DFT results

We ran r2SCAN+rVV10 on C10H24ClGaN2O2 (P-1) and found that its volume is 8.5 Å^3/atom.
When TaVGeC (P63mc) is calculated with DFT-r2SCAN, the volume is 13.0 Å^3/atom.
We ran DFT-r2SCAN on LiAgZrSe3 (P21/m) and found that its volume is 23.1 Å^3/atom.
We ran r2SCAN+rVV10 on C2H5Cl5GaP5 (P21/c) and found that its volume is 18.9 Å^3/atom.